Ta$_{3}$V$_{2}$CN$_{4}$ (P$\bar{6}$m2); PBEsol+DMFT; maximum long-time d-shell magnetic moment in the paramagnetic phase 0.217 μB; highest instantaneous on-site magnetic moment of the d electrons 1.730 μB
AuSn$_{4}$, (010) slab, ~12 Å thick, outermost Sn replaced by Ge; r²SCAN; work function Φ 4.32 eV
Pb$_{7}$Ga$_{2}$ (P$\bar{3}$1m); HSE; D(E) averaged from about 0.4 eV below to about 0.4 eV above E$_{F}$ 0.430 states/eV per atom
In2Al2N3P (Pm); HISS; D(E) averaged from about 0.4 eV below to about 0.4 eV above E$_{F}$ 0.009 states/eV per atom
Ba2NiZn (R3m), (11-20) surface, 8.7 Å film; WC; γ$_{surf}$ 0.85 J m-2
lutetium oxide(10$\bar{1}$1) (R$\bar{3}$c), film thickness 9.2 Å; HSE; EA 1.87 eV [measured: Lu2O3 (Ia-3): electron affinity = 2 eV]
RaFAt (P4/nmm), $\mathrm{Cl_{F}}$ center, 1 of 8 replaced; HSE; unit-cell edge length a 4.872 Å; unit-cell parameter c 8.672 Å; average of the 4 shortest interatomic distances from the doping site 3.036 Å; relative change in mean atomic volume 2.867 %
Zr$_{6}$NO (P$\bar{3}$1c), $\mathrm{P_{O}}$ center, 1 of 4 replaced; HSE; D(E) averaged from about 0.4 eV below to about 0.4 eV above E$_{F}$ 0.441 states/eV per atom
RbCu$_{2}$I$_{3}$ (Pnma); HSE; atomic volume 36.2 A^3/atom
Mg2TiGeN4 (Pmn21); DFT-LDA (remark: doubtful: it includes the strain energy of another functional's geometry); enthalpy of formation -1.15 eV atom⁻¹
Gd$_{7}$O$_{12}$ (R$\bar{3}$); r2SCAN50; largest local magnetic moment (spin contribution) 6.973 μB
Hf3RhCo2 (Cmmm); MACE-MPA-0 (machine-learned potential); atomic volume 16.3 A^3/atom
MgPb$_{2}$Sn$_{2}$Se$_{5}$ (Imm2); GGA-PBEsol; lowest optical-branch frequency at the BZ center (negative for an imaginary mode) -34.04 cm-1
CaSbO$_{4}$ (P$\bar{1}$); vdW-DF-cx; CBM effective mass 0.83 m_0
AcAt3 (P63/m); r2SCAN+SOC; CBM effective mass 0.76 m_0
RuRh$_{4}$Pt$_{4}$ (I4/mmm); PET-OMat-S (machine-learned potential); atomic volume 14.7 A^3/atom
FeIrRhPd (P4mm); GGA-PBEsol; D(E) averaged from about 0.4 eV below to about 0.4 eV above E$_{F}$ 1.167 states/eV per atom; largest local magnetic moment (spin contribution) 2.561 μB
Y2Pt3Cu (P63/mmc), Zr substituting for Y, 1 in 12; HSEsol; D(E) averaged from about 0.4 eV below to about 0.4 eV above E$_{F}$ 0.328 states/eV per atom
MnIr$_{2}$Co(100) (I$\bar{4}$m2), film thickness 7.3 Å; r²SCAN (remark: doubtful: it includes the strain energy of another functional's geometry); γ$_{surf}$ 2.45 J m-2
HfPd4In3 (I4/mmm), neutral In-on-Pd antisite, 32-atom cell; HSE; D(E) averaged from about 0.4 eV below to about 0.4 eV above E$_{F}$ 0.264 states/eV per atom
Al$_{2}$PAs(11$\bar{2}$0) (R$\bar{3}$m), film thickness 7.2 Å; r2SCAN+D4; γ$_{surf}$ 0.84 J m-2
DyFe4Cu3O12 (Im-3); GGA-PBEsol; D(E) averaged from about 0.4 eV below to about 0.4 eV above E$_{F}$ 0.818 states/eV per atom; spin polarization ratio near the Fermi energy -51.16 %; largest local magnetic moment (spin contribution) 4.881 μB
Cd$_{2}$HgSSe$_{2}$(110) (Cmc2$_{1}$), film thickness 12.8 Å; HISS+SOC; theoretical band gap 2.15 eV
Ga$_{2}$SnI$_{6}$ (R3), freestanding sheet, 1-layer slab; HSE06+D3 (remark: doubtful); CBM effective mass 0.69 m_0
LiCaSn(11$\bar{2}$0) (P$\bar{6}$m2), film thickness 4.9 Å; HSE; theoretical band gap 0.00 eV
IrInO$_{4}$ (I4$_{1}$md), neutral $\mathrm{V_{Ir}}$ center, supercell size: 24 atoms, reference: pure elements; r²SCAN; E$_{f}$ 6.53 eV
Mg$_{4}$Zn$_{3}$ (P6/mmm), neutral $\mathrm{V_{Mg}}$ center (14-fold site), 42-atom cell, Zn-rich growth conditions; GGA-PBEsol (remark: doubtful); E$_{f}$ 0.83 eV
SrSnS$_{3}$(11$\bar{2}$0) (R$\bar{3}$), film thickness 13.6 Å; MS0; IP 6.09 eV
BaBi2CaHg (Cmc21), (110) surface plane, 9.4 Å film; GGA-PBEsol; γ$_{surf}$ 0.63 J m-2
CaPd$_{2}$Sn (P6$_{3}$/mmc); GGA-PBEsol; K$_{0}$ 74 GPa
TaGe2 (P3212), Ga substituting for Ge, 1 in 18; r²SCAN; energy of substitution -0.31 eV
Eu$_{2}$PI(11$\bar{2}$0) (R$\bar{3}$m), film thickness 8.5 Å; r²SCAN; net spin moment 3.50 Bohr magnetons per atom